{"compound": "MgO", "space_group": "Fm-3m", "system": "interstitial O, charge -2", "method": "r²SCAN", "remark": "such values missed their lab check, which had only other elements; the frozen core may make Mg's shifts 10 to 20% too large", "mean initial-state Mg 2p binding energy shift of 4 atoms at 1.8 Å from the defect centre, relative to the pristine crystal [eV]": -1.56}